crystal	space group	system	method	moles of O atoms taken up per mole of host formula units
Hf4C3	C2/m	element: O	the filling of voids (a learned potential's choice of filling)	1